DFT results

## lead zirconate in P4mm
PBEsol results
electron effective mass m*: 0.33 m0

## Sr2TiGeO6 in Fm-3m
vdW-DF2 results
remark: doubtful: it includes the strain energy of another functional's geometry
E$_{form}$: -2.88 eV atom⁻¹

## B1 tantalum carbide, -3% uniaxial strain along [111], other dimensions held
PET-OMat-S (machine-learned potential) results
E(ε) − E(0): 16.32 meV per atom
uniaxial normal stress (compression negative): -15.90 GPa

## ordered Si$_{3.5}$Ge$_{0.5}$C$_3$ in Cm, at 2 GPa
PBEsol results
volume per atom: 11.7 A^3/atom

## yttrium orthoaluminate in R32
PBE results
elastic stiffness coefficient c$_{33}$: 225.1 GPa
elastic stiffness coefficient c$_{44}$: 68.74 GPa
ν (Hill average): 0.312
longitudinal sound speed in the polycrystalline material: 7.586 km/s
polycrystalline shear wave velocity: 3.963 km/s
θ$_D$ from elastic constants: 582.4 K
experiment: YAlO3 (perovskite structure, Pnma): longitudinal speed of sound 8.12 km/s (polycrystal), transverse speed of sound 4.57 km/s (polycrystal)

## lithium calcium silicate in I$\bar{4}$2m, at 5 GPa
PBEsol results
(V − V$_0$)/V$_0$: -4.665 %

## TiSnS4, sheet, -1.5% uniaxial strain along a shortest lattice vector
revPBE results
calculated energy band gap: 0.00 eV

## SnRuZrBa$_3$O$_9$ in Amm2
SevenNet-l3i5 (machine-learned potential) results
E$_{form}$: -2.37 eV atom⁻¹

## V$_2$CuS$_4$ in Fd$\bar{3}$m, at 1.5 GPa
PBEsol results
volume per atom: 16.2 A^3/atom

## cubic elpasolite CrKCs$_2$F$_6$
r²SCAN results
magnetization M: 0.30 μ_B/atom

## CaHgP in P-62m
PBEsol results
lattice constant a: 7.429 Å
cell length c: 4.123 Å
volumetric mass density: 6.867 g/cm^3
average nearest-neighbor distance: 2.864 Å

## Co$_4$B$_3$ in C2/c, +0.5% uniaxial strain along [001]
PBE results
lattice constant a: 6.294 Å
lattice constant b: 4.894 Å
cell length c: 7.685 Å
volumetric mass density: 7.665 g/cm^3
average nearest-neighbor distance: 1.965 Å
shortest bond length from Co to its first coordination sphere: 2.004 Å